First-principles data

- Li2FeNiO4 (I-4m2), +0.8% biaxial strain in the (110) plane: DFT (PBEsol) N(E) within ~0.2 eV of EF 0.594 states/eV per atom, electron spin polarization in an energy window around EF -46.46 %, largest on-site spin moment 2.823 μB, ΔE vs. the undeformed cell 0.511 meV/atom, direction-averaged in-plane stress σip (positive for tension) 1.947 GPa
- Co2Fe4NiPt (Amm2), -3.6% uniaxial strain along [100], other dimensions held: DFT (PBE) magnetic moment per atom 1.87 Bohr magnetons per atom
- Hf2MoN6Zr3 (Cm), -1.5% biaxial strain in the (100) plane: PET-OMat-S (machine-learned potential) ΔE vs. the undeformed cell 7.830 meV/atom, direction-averaged in-plane stress σip (positive for tension) -7.378 GPa
- AsCNb2 MAX phase: DFT (r2SCAN) formation energy per atom -0.79 eV per atom